Relaxed structures from a DFT study of interstitial O near the interface of amorphous Al2O3 on amorphous In3GaZn2O8

They can include metastable forms and reference structures, such as a clean host or a free molecule. Learned potentials proposed many of the starting structures, and made any amorphous part.

A periodic cell (Al52Ga10In30O159Zn20, charge +2), relaxed in r2SCAN:
271
Lattice="11 0 0 0 11 0 0 0 26.1985" pbc="T T T"
O 7.522 9.491 0.237
O 0.288 10.08 0.214
In 8.207 3.526 0.413
In 2.539 3.768 0.648
O 5.516 7.179 0.608
Zn 6.907 0.247 0.803
Zn 3.552 0.356 0.76
O 9.21 5.189 0.992
Ga 5.712 5.294 1.043
In 3.444 7.47 1.094
O 1.295 7.752 1.149
In 9.376 9.123 1.069
O 5.962 3.198 1.153
O 3.838 5.234 1.421
In 0.072 6.045 1.397
Zn 0.032 2.439 1.623
O 9.167 2.241 1.71
O 3.25 9.689 1.725
O 3.27 2.046 1.909
Zn 1.317 9.724 1.952
O 1.029 3.989 2.263
O 5.835 0.111 2.432
O 9.447 7.501 2.386
O 0.849 0.81 2.568
O 8.844 10.526 2.585
Zn 8.445 5.748 2.693
In 5.307 2.122 2.787
O 6.512 5.654 2.751
O 3.941 7.284 3.156
Zn 4.124 5.206 3.417
Ga 10.315 0.118 3.511
Ga 2.325 1.552 3.475
Zn 8.865 2.74 3.532
In 4.294 9.483 3.537
O 0.573 6.524 3.602
O 0.231 9.458 3.624
O 7.151 1.98 3.921
O 9.438 4.523 3.99
Ga 10.202 7.751 4.095
In 7.269 10.721 4.143
O 4.689 3.53 4.209
O 6.145 8.959 4.241
O 3.556 0.395 4.266
In 0.642 4.453 4.303
Zn 2.316 7.142 4.275
O 10.043 1.525 4.627
In 6.413 6.919 4.555
O 2.645 5.306 4.823
O 1.758 2.58 4.907
O 8.546 7.151 4.987
O 2.958 8.74 5.206
Zn 1.194 9.519 5.339
In 6.312 2.886 5.604
O 8.85 10.195 5.587
O 6.846 4.998 5.664
O 10.877 8.105 5.878
Zn 4.315 0.5 6.032
O 6.361 0.538 5.994
In 8.953 5.037 6.014
In 3.136 3.88 6.157
O 0.099 4.819 6.314
O 5.15 6.939 6.253
In 9.168 1.055 6.492
Zn 1.173 1.595 6.544
O 4.503 2.376 6.613
O 8.159 2.967 6.726
In 8.918 8.438 6.826
O 1.257 10.659 6.848
Zn 0.401 6.562 7.026
In 3.883 8.276 7.094
Zn 5.839 5.477 7.272
O 10.636 1.861 7.646
O 9.356 6.453 7.604
O 4.316 10.324 7.624
O 2.099 2.885 7.773
O 1.803 7.729 7.864
O 7.155 8.766 7.9
In 6.448 10.783 7.987
O 4.164 4.713 8.057
Ga 0.942 9.439 8.162
O 8.349 0.609 8.445
In 3.994 2.549 8.676
O 10.209 9.108 8.724
In 7.757 2.827 8.788
O 5.933 1.734 8.929
O 6.823 4.837 8.891
In 0.362 3.091 9.089
Zn 8.571 5.738 9.188
O 4.355 8.023 9.212
O 9.449 4.01 9.666
Zn 2.275 7.472 9.8
In 6.557 8.162 9.784
O 1.836 9.67 9.795
In 3.972 10.121 9.843
O 3.25 1.123 10.042
In 4.808 5.246 9.99
O 6.098 10.19 10.2
In 9.248 0.241 10.257
O 8.506 7.282 10.401
Ga 10.168 8.133 10.358
Zn 1.458 0.425 10.521
O 1.675 3.804 10.528
O 10.871 1.475 10.551
O 4.579 3.303 10.731
O 0.535 6.963 10.707
Zn 5.946 1.702 10.893
O 7.952 1.916 10.873
O 3.197 6.284 11.068
O 6.033 6.529 11.056
O 9.875 9.636 11.446
Ga 2.953 2.796 11.538
In 8.963 3.507 11.687
In 1.423 5.372 11.945
O 3.848 9.519 11.969
O 1.955 1.294 12.239
Zn 7.853 6.793 12.249
In 4.553 7.433 12.257
O 5.56 1.173 12.659
O 10.672 3.551 12.767
O 7.994 4.912 12.807
O 6.309 8.439 12.8
Zn 5.649 10.271 12.751
O 2.799 4.012 12.945
Ga 0.387 1.827 13.038
Ga 9.986 9.489 13.369
O 10.232 0.469 13.457
O 8.875 7.915 13.48
In 2.54 9.374 13.555
O 0.58 5.706 13.866
O 3.407 7.466 13.925
O 0.631 8.652 13.886
O 2.575 0.598 14.082
Ga 6.117 1.927 14.238
O 3.798 0.786 14.268
O 5.812 3.77 14.279
O 7.943 2.381 14.373
Al 7.615 4.235 14.421
Zn 3.959 4.259 14.371
Al 10.972 4.177 14.58
O 0.73 2.549 14.715
In 7.265 8.554 14.67
O 6.44 10.484 14.704
Al 0.664 7.132 14.871
O 9.322 9.858 15.156
In 9.256 0.987 15.345
O 9.348 4.421 15.379
O 7.257 5.707 15.459
O 3.047 9.356 15.623
O 4.047 5.707 15.836
Al 3.638 7.569 15.776
O 10.256 7.194 15.947
O 5.61 7.665 15.949
O 5.443 1.58 16.009
O 1.93 6.851 16.043
O 3.044 3.425 16.21
Al 8.841 6.143 16.222
Al 6.202 0.022 16.357
O 0.682 4.347 16.42
Al 5.719 5.832 16.424
Al 1.239 2.544 16.453
Al 9.814 8.848 16.5
Al 2.359 5.146 16.558
Al 1.988 10.31 16.578
O 8.145 8.102 16.746
O 2.04 1.008 16.799
O 10.382 2.036 16.846
O 7.864 0.331 16.893
Al 4.561 2.817 16.956
O 0.38 9.639 16.997
Al 9.62 3.609 17.268
O 5.67 4.175 17.268
O 5.5 9.783 17.397
Al 6.509 8.192 17.524
O 8.831 5.214 17.739
O 7.962 2.902 17.814
O 3.78 7.716 17.825
O 6.506 6.375 18.04
Al 7.165 4.46 18.197
O 2.393 5.283 18.331
O 2.652 10.199 18.265
Al 7.862 1.249 18.389
O 4.164 1.99 18.444
Al 4.14 9.317 18.408
O 1.423 2.639 18.594
Al 2.516 1.144 18.72
Al 0.812 9.611 18.777
Al 2.639 6.917 18.921
O 10.234 3.554 19.06
O 6.413 0.61 19.179
Al 1.093 4.372 19.209
O 1.286 7.99 19.196
O 6.766 8.546 19.269
O 10.101 9.131 19.258
O 9.289 0.921 19.383
Al 10.848 1.877 19.374
O 0.812 0.274 19.453
O 0.03 5.781 19.471
Al 7.153 6.819 19.755
O 7.434 4.747 19.931
Al 9.383 5.064 19.874
Al 10.603 7.454 19.937
Al 5.022 1.557 19.991
O 8.876 6.84 20.021
O 4.486 9.355 20.171
Al 6.322 10.003 20.333
Al 9.398 10.389 20.27
O 3.278 0.914 20.417
O 3.395 6.754 20.508
O 1.847 4.292 20.89
O 5.878 6.409 20.921
O 5.853 2.843 20.978
O 0.431 1.967 21.134
O 7.912 10.238 21.093
Al 4.769 7.771 21.325
Al 0.923 0.262 21.432
O 5.495 0.377 21.391
Al 6.079 4.645 21.356
O 2.002 9.842 21.483
Al 3.727 10.498 21.495
O 9.785 4.658 21.576
O 0.056 7.487 21.645
Al 2.908 5.514 21.655
O 10.385 10.455 21.692
O 6.114 8.806 21.979
Al 1.312 3.098 22.091
O 4.316 4.593 22.222
Al 6.459 1.683 22.323
Al 1.625 8.19 22.384
Al 0.026 5.782 22.504
O 3.543 8.289 22.571
O 8.122 2.305 22.68
Al 7.49 9.594 22.688
O 7.129 4.863 22.844
O 1.804 6.321 22.761
O 2.711 2.447 23.008
Al 8.774 4.122 22.952
O 0.558 4.061 23.309
O 3.904 10.921 23.297
O 0.965 0.494 23.353
Al 10.4 10.041 23.398
Al 4.093 3.418 23.528
O 8.937 8.931 23.462
O 6.948 0.102 23.561
O 5.529 2.395 23.694
O 9.73 5.896 23.739
Al 2.585 0.888 23.871
O 0.705 8.872 23.852
O 4.94 6.459 24.05
Al 6.487 5.782 24.237
Al 4.073 7.923 24.208
Al 8.523 1.565 24.268
Al 9.181 7.398 24.407
Al 5.339 10.818 24.354
O 9.796 0.352 24.548
O 9.29 3.37 24.591
O 7.484 7.145 24.829
O 5.313 9.112 24.815
Al 0.019 3.86 24.961
O 3.957 3.397 25.307
O 2.746 8.046 25.335
Al 0.463 0.619 25.38
O 2.274 0.6 25.537
Al 5.636 2.592 25.598
O 6.533 4.628 25.581
Al 0.959 8.428 25.615
O 7.413 1.795 25.651
O 5.127 0.776 25.837
O 10.215 7.773 25.778
Al 6.485 8.234 25.825
O 0.409 2.344 25.857
O 0.978 4.966 25.951

A periodic cell (Al52Ga10In30O159Zn20, charge +2), relaxed in r2SCAN:
271
Lattice="11 0 0 0 11 0 0 0 26.1985" pbc="T T T"
O 0.315 10.088 0.216
O 7.536 9.488 0.252
In 8.23 3.513 0.418
O 5.543 7.183 0.635
In 2.562 3.762 0.657
Zn 6.908 0.241 0.804
Zn 3.581 0.353 0.767
O 9.239 5.17 1.008
Ga 5.736 5.293 1.043
In 3.464 7.471 1.086
In 9.395 9.126 1.078
O 5.987 3.196 1.165
O 1.315 7.759 1.151
O 3.865 5.231 1.427
In 0.09 6.057 1.391
Zn 0.057 2.409 1.626
O 9.188 2.237 1.73
O 3.276 9.689 1.729
O 3.311 2.037 1.929
Zn 1.341 9.728 1.953
O 1.056 3.957 2.265
O 9.454 7.497 2.398
O 5.864 0.104 2.453
O 0.874 0.791 2.587
O 8.877 10.516 2.607
Zn 8.487 5.716 2.713
In 5.343 2.124 2.805
O 6.547 5.64 2.754
O 3.955 7.29 3.149
Zn 4.16 5.214 3.418
Ga 10.348 0.09 3.542
Ga 2.362 1.523 3.478
In 4.321 9.468 3.536
Zn 8.901 2.71 3.557
O 0.588 6.51 3.584
O 0.268 9.438 3.641
O 7.179 1.965 3.94
O 9.469 4.493 4.014
Ga 10.227 7.739 4.101
O 4.736 3.543 4.236
In 7.304 10.7 4.159
O 3.583 0.366 4.287
In 0.678 4.445 4.289
Zn 2.325 7.135 4.253
O 6.165 8.942 4.269
In 6.479 6.899 4.538
O 10.065 1.493 4.657
O 2.671 5.299 4.799
O 1.8 2.57 4.897
O 8.587 7.125 5.009
O 2.96 8.72 5.215
Zn 1.21 9.511 5.378
In 6.36 2.851 5.641
O 8.887 10.16 5.603
O 6.918 4.97 5.668
O 10.905 8.081 5.887
Zn 4.383 0.438 6.043
O 6.429 0.51 6.024
In 3.202 3.852 6.104
In 9.015 4.974 6.06
O 5.158 6.845 6.186
O 0.162 4.835 6.294
In 9.205 1.008 6.538
Zn 1.186 1.635 6.533
O 4.535 2.322 6.593
O 8.174 2.932 6.782
In 8.951 8.389 6.842
O 1.121 10.701 6.863
Zn 0.444 6.557 7.043
In 3.917 8.191 7.064
Zn 5.91 5.461 7.256
O 10.626 2.149 7.478
O 4.384 10.209 7.576
O 9.413 6.393 7.655
O 2.142 2.863 7.765
O 1.824 7.749 7.873
O 7.201 8.711 7.912
O 4.204 4.697 7.974
In 6.526 10.742 8.017
Ga 0.945 9.462 8.192
O 8.449 0.569 8.494
In 4.046 2.527 8.649
O 10.215 9.078 8.727
O 5.981 1.703 8.916
In 7.793 2.795 8.872
O 6.839 4.849 8.862
In 0.379 3.108 9.124
Zn 8.653 5.612 9.243
O 4.463 7.869 9.15
O 9.441 3.885 9.807
Zn 2.197 7.492 9.82
In 6.608 8.102 9.813
O 1.86 9.643 9.808
In 4.026 9.976 9.784
O 3.427 0.966 9.878
In 4.739 5.345 9.915
O 6.126 10.131 10.168
O 0.001 1.328 10.3
Ga 10.119 8.103 10.315
In 9.264 0.238 10.4
O 1.745 3.953 10.422
O 8.5 7.201 10.409
Zn 1.681 0.496 10.521
O 4.592 3.358 10.632
O 0.474 6.962 10.701
Zn 5.865 1.634 10.892
O 7.886 1.797 10.898
O 3.152 6.357 11.051
O 6.015 6.472 11.104
Ga 3.018 3.069 11.546
O 9.817 9.541 11.521
In 1.301 5.421 11.949
O 3.793 9.489 11.943
In 9.044 3.131 11.963
O 2.131 1.556 12.098
Zn 7.803 6.526 12.18
In 4.532 7.416 12.281
O 10.888 3.781 12.646
O 5.34 1.204 12.666
O 7.929 4.692 12.719
O 6.274 8.509 12.708
Zn 5.561 10.31 12.741
O 2.863 4.271 12.907
O 9.858 1.313 13.049
Ga 0.594 1.952 13.019
Ga 9.895 9.002 13.303
O 8.711 7.598 13.543
In 2.502 9.337 13.549
O 1.279 0.113 13.778
O 0.602 8.455 13.789
O 0.687 5.752 13.975
O 3.437 7.479 13.987
Ga 5.932 2.001 14.194
O 5.682 3.851 14.263
O 7.745 2.419 14.413
Al 7.496 4.238 14.372
Zn 3.879 4.459 14.43
Al 0.012 4.235 14.521
In 7.108 8.51 14.621
O 0.913 2.712 14.663
O 6.321 10.46 14.659
O 9.373 9.924 14.848
O 0.73 0.042 15.002
Al 0.661 7.141 14.982
In 9.229 1.075 15.143
O 9.348 4.453 15.184
O 7.224 5.74 15.405
O 2.961 9.418 15.61
Al 3.607 7.641 15.844
O 5.271 1.578 15.928
O 4.012 5.778 15.931
O 10.155 7.28 15.92
Al 8.897 6.022 16.035
O 5.566 7.706 15.961
O 3.008 3.512 16.246
O 1.898 6.916 16.169
Al 6.151 0.065 16.291
Al 1.234 2.599 16.428
Al 5.715 5.883 16.444
Al 9.711 8.984 16.367
O 0.607 4.383 16.511
Al 1.815 10.439 16.453
Al 2.318 5.194 16.632
O 10.377 2.079 16.686
O 8.032 8.46 16.652
O 7.845 0.4 16.76
O 2.08 1.116 16.859
Al 4.533 2.865 16.945
O 0.236 9.689 17.034
O 5.696 4.201 17.243
Al 9.682 3.608 17.293
O 5.448 9.865 17.39
Al 6.485 8.297 17.513
O 8.846 5.214 17.609
O 7.998 2.911 17.787
O 3.779 7.775 17.845
O 6.556 6.442 17.999
Al 7.214 4.471 18.148
O 2.554 10.231 18.207
Al 7.891 1.246 18.311
O 4.176 2.053 18.448
O 2.396 5.314 18.391
Al 4.067 9.408 18.38
Al 2.512 1.181 18.718
O 1.399 2.664 18.677
Al 0.778 9.637 18.769
Al 2.638 6.966 18.936
O 10.206 3.558 19.09
O 6.444 0.644 19.15
O 1.277 8.017 19.209
O 9.299 0.932 19.35
Al 1.099 4.396 19.253
O 6.772 8.593 19.261
O 10.108 9.146 19.356
O 0.794 0.288 19.521
Al 10.853 1.9 19.465
O 0.021 5.787 19.502
Al 7.164 6.861 19.715
O 7.457 4.765 19.89
Al 9.385 5.074 19.925
Al 5.049 1.595 19.967
O 8.878 6.846 20.027
Al 10.605 7.476 19.958
O 4.475 9.401 20.148
Al 6.33 10.048 20.305
Al 9.41 10.428 20.296
O 3.302 0.936 20.395
O 3.4 6.784 20.516
O 1.853 4.321 20.931
O 5.893 6.437 20.889
O 5.872 2.877 20.974
O 7.91 10.277 21.096
O 0.424 1.987 21.207
Al 6.099 4.678 21.336
Al 4.775 7.806 21.292
O 5.514 0.415 21.376
Al 0.918 0.272 21.474
O 2.019 9.874 21.529
Al 3.741 10.537 21.484
O 9.798 4.661 21.612
Al 2.926 5.547 21.674
O 0.07 7.488 21.669
O 10.367 10.501 21.746
O 6.108 8.835 21.967
Al 1.339 3.119 22.127
O 4.339 4.624 22.23
Al 6.47 1.715 22.311
Al 1.64 8.206 22.399
Al 0.049 5.792 22.532
O 3.562 8.287 22.573
O 8.134 2.316 22.689
Al 7.491 9.606 22.674
O 7.143 4.883 22.838
O 1.825 6.341 22.792
O 2.745 2.462 23.019
Al 8.782 4.123 22.975
O 0.585 4.08 23.342
O 3.935 10.939 23.295
O 0.989 0.519 23.404
Al 10.379 10.027 23.426
Al 4.121 3.444 23.534
O 8.923 8.922 23.469
O 6.971 0.113 23.568
O 5.554 2.416 23.699
O 9.749 5.897 23.768
Al 2.623 0.906 23.888
O 0.706 8.882 23.865
O 4.947 6.452 24.103
Al 6.5 5.779 24.244
Al 4.09 7.926 24.206
Al 8.518 1.542 24.265
Al 9.188 7.397 24.421
Al 5.363 10.818 24.354
O 9.799 0.343 24.566
O 9.302 3.369 24.607
O 7.497 7.134 24.85
O 5.334 9.113 24.819
Al 0.03 3.865 24.981
O 3.98 3.403 25.317
O 2.763 8.064 25.337
Al 0.492 0.624 25.357
O 2.308 0.622 25.556
Al 5.657 2.598 25.603
O 6.556 4.618 25.585
Al 0.976 8.441 25.621
O 7.43 1.79 25.663
O 5.152 0.776 25.84
O 10.227 7.779 25.79
Al 6.5 8.232 25.834
O 0.422 2.343 25.867
O 0.998 4.967 25.97

A periodic cell (Al52Ga10In30O159Zn20, charge +2), relaxed in r2SCAN:
271
Lattice="11 0 0 0 11 0 0 0 26.1985" pbc="T T T"
O 7.533 9.49 0.245
O 0.29 10.078 0.219
In 8.211 3.508 0.435
O 5.533 7.183 0.619
In 2.553 3.766 0.664
Zn 6.906 0.24 0.813
Zn 3.551 0.364 0.76
O 9.23 5.169 0.995
Ga 5.725 5.296 1.048
In 3.456 7.474 1.086
O 1.306 7.749 1.142
In 9.385 9.123 1.084
O 5.972 3.18 1.167
O 3.854 5.234 1.426
In 0.085 6.041 1.397
Zn 0.042 2.427 1.636
O 9.176 2.229 1.735
O 3.258 9.694 1.723
O 3.279 2.043 1.92
Zn 1.325 9.726 1.954
O 1.043 3.976 2.271
O 9.453 7.49 2.388
O 5.856 0.104 2.451
O 0.859 0.808 2.6
O 8.863 10.518 2.62
Zn 8.467 5.726 2.697
In 5.314 2.116 2.814
O 6.532 5.649 2.755
O 3.97 7.289 3.143
Zn 4.151 5.211 3.422
Ga 2.342 1.551 3.495
In 4.33 9.495 3.52
Ga 10.329 0.114 3.555
Zn 8.887 2.724 3.562
O 0.587 6.515 3.59
O 0.242 9.447 3.62
O 7.163 1.978 3.939
O 9.458 4.514 4
Ga 10.216 7.74 4.092
O 4.709 3.54 4.235
Zn 2.334 7.147 4.246
In 7.297 10.729 4.179
O 3.614 0.419 4.261
In 0.661 4.451 4.31
O 6.164 8.971 4.278
In 6.443 6.92 4.547
O 10.055 1.519 4.682
O 2.656 5.317 4.815
O 1.777 2.579 4.93
O 8.562 7.146 4.996
O 2.986 8.745 5.173
Zn 1.217 9.503 5.325
In 6.348 2.864 5.644
O 8.879 10.205 5.629
O 6.878 4.969 5.671
O 10.897 8.091 5.865
Zn 4.35 0.487 6.039
O 6.415 0.571 6.044
In 8.973 5.026 6.027
In 3.176 3.891 6.139
O 5.174 6.906 6.228
O 0.11 4.808 6.324
In 9.21 1.045 6.575
Zn 1.21 1.615 6.595
O 4.508 2.364 6.625
O 8.207 2.961 6.794
In 8.939 8.43 6.838
O 1.301 10.668 6.812
Zn 0.425 6.56 7.019
In 3.922 8.262 7.053
Zn 5.875 5.467 7.27
O 9.37 6.433 7.617
O 4.383 10.281 7.582
O 10.705 1.753 7.786
O 2.08 2.989 7.785
O 1.841 7.743 7.813
O 7.181 8.782 7.919
O 4.195 4.718 8.05
In 6.471 10.8 8.036
Ga 0.96 9.453 8.126
O 8.359 0.635 8.541
O 10.226 9.078 8.644
In 3.979 2.56 8.674
In 7.747 2.835 8.856
O 6.832 4.84 8.91
O 5.925 1.761 8.998
In 0.358 3.151 9.109
Zn 8.589 5.729 9.208
O 4.392 8.014 9.182
O 9.454 4.01 9.748
Zn 2.293 7.524 9.747
O 3.213 1.017 9.783
In 6.577 8.151 9.79
O 1.801 9.659 9.781
In 3.966 10.093 9.806
In 4.814 5.256 9.979
Ga 10.167 8.171 10.295
O 6.104 10.17 10.251
In 9.172 0.301 10.409
Zn 1.469 0.488 10.436
O 8.522 7.283 10.396
O 1.518 3.915 10.639
O 0.543 7.019 10.634
O 10.812 1.537 10.74
O 4.437 3.323 10.752
Zn 5.851 1.783 10.963
O 7.889 1.967 10.972
O 3.222 6.345 11.02
O 6.053 6.503 11.067
O 9.849 9.623 11.426
Ga 2.831 2.954 11.646
In 9.058 3.458 11.774
In 1.452 5.59 11.937
O 3.849 9.511 11.945
O 2.033 1.359 12.117
Zn 7.896 6.784 12.245
In 4.584 7.455 12.24
Zn 5.701 10.282 12.604
O 5.418 1.164 12.693
O 8.078 4.909 12.831
O 6.35 8.457 12.756
Ga 0.39 1.632 12.866
O 2.737 4.213 13.003
O 10.603 3.308 13.142
O 10.07 0.46 13.356
Ga 9.998 9.464 13.362
O 8.877 7.904 13.5
In 2.612 9.401 13.588
O 0.383 5.83 13.739
O 0.651 8.641 13.829
O 3.435 7.452 13.901
Ga 6.052 1.931 14.215
O 5.79 3.791 14.219
Zn 3.993 4.364 14.345
O 7.87 2.401 14.396
Al 7.577 4.255 14.421
O 1.668 0 14.589
O 2.426 1.226 14.552
O 1.374 2.169 14.603
Al 10.834 4.375 14.553
In 7.254 8.569 14.653
O 6.43 10.494 14.668
Al 0.628 7.178 14.845
O 9.319 9.842 15.16
In 9.165 0.955 15.266
O 9.287 4.48 15.425
O 7.221 5.721 15.456
O 3.191 9.327 15.687
O 4.064 5.722 15.833
Al 3.66 7.579 15.767
O 5.328 1.55 15.95
O 1.933 6.842 15.957
O 10.258 7.185 15.975
O 5.629 7.673 15.952
O 0.797 4.305 16.073
Al 6.148 0.017 16.317
O 3.074 3.432 16.268
Al 8.783 6.202 16.266
Al 5.718 5.846 16.446
Al 1.979 10.397 16.391
O 10.398 2.167 16.549
Al 1.309 2.561 16.465
Al 2.39 5.156 16.486
Al 9.831 8.853 16.522
O 8.151 8.079 16.756
O 7.813 0.345 16.861
O 0.404 9.641 16.941
O 2.002 1.038 16.978
Al 4.56 2.799 16.982
Al 9.503 3.569 17.236
O 5.663 4.17 17.264
O 5.511 9.786 17.404
Al 6.508 8.202 17.529
O 7.906 2.874 17.802
O 8.79 5.2 17.751
O 3.801 7.673 17.826
O 6.497 6.372 18.053
Al 7.133 4.454 18.219
O 2.63 10.178 18.229
O 2.318 5.292 18.263
Al 7.833 1.219 18.381
Al 4.107 9.309 18.357
O 4.167 1.993 18.48
O 1.387 2.678 18.622
Al 2.499 1.127 18.742
Al 0.861 9.619 18.698
Al 2.631 6.906 18.9
O 10.175 3.52 19.006
O 6.403 0.603 19.19
Al 1.1 4.38 19.235
O 1.278 7.978 19.163
O 10.111 9.126 19.19
O 9.302 0.906 19.324
O 6.78 8.543 19.268
Al 10.846 1.887 19.43
O 0.808 0.27 19.471
O 0.011 5.757 19.459
Al 7.152 6.825 19.762
O 7.422 4.732 19.945
Al 9.365 5.052 19.858
Al 10.609 7.453 19.905
Al 5.013 1.551 20.013
O 8.876 6.834 20.01
O 4.48 9.347 20.142
Al 9.416 10.369 20.232
Al 6.318 9.998 20.319
O 3.256 0.91 20.443
O 3.386 6.729 20.487
O 1.85 4.293 20.903
O 5.873 6.404 20.922
O 5.848 2.836 20.996
O 7.924 10.241 21.065
O 0.423 1.965 21.161
Al 4.765 7.774 21.29
Al 0.936 0.242 21.418
O 5.487 0.367 21.394
Al 6.075 4.64 21.371
O 2.011 9.819 21.487
Al 3.729 10.479 21.492
O 9.785 4.643 21.561
O 0.064 7.476 21.616
Al 2.913 5.519 21.669
O 10.39 10.44 21.668
O 6.117 8.807 21.953
Al 1.318 3.095 22.109
O 4.315 4.591 22.237
Al 6.462 1.672 22.334
Al 1.623 8.181 22.377
Al 0.021 5.781 22.489
O 3.555 8.26 22.559
O 8.125 2.304 22.684
Al 7.496 9.597 22.663
O 1.798 6.319 22.765
O 7.129 4.861 22.853
O 2.713 2.444 23.025
Al 8.78 4.127 22.953
O 0.969 0.476 23.342
O 0.551 4.06 23.315
O 3.904 10.903 23.299
O 8.938 8.933 23.449
Al 10.405 10.043 23.382
O 6.945 0.096 23.547
Al 4.098 3.413 23.545
O 5.533 2.388 23.706
O 9.721 5.902 23.717
O 0.699 8.86 23.844
Al 2.586 0.873 23.867
O 4.939 6.438 24.085
Al 4.083 7.912 24.202
Al 8.537 1.575 24.271
Al 6.494 5.775 24.252
Al 9.185 7.403 24.4
Al 5.344 10.807 24.352
O 9.802 0.35 24.538
O 9.292 3.372 24.595
O 7.492 7.142 24.83
O 5.325 9.101 24.808
Al 0.024 3.851 24.971
O 3.967 3.389 25.323
O 2.752 8.052 25.327
Al 0.461 0.613 25.383
O 2.272 0.598 25.535
Al 5.643 2.579 25.611
O 6.548 4.623 25.599
Al 0.962 8.424 25.61
O 7.424 1.785 25.655
O 5.135 0.762 25.84
O 10.217 7.771 25.777
Al 6.497 8.234 25.827
O 0.398 2.333 25.866
O 0.99 4.955 25.956
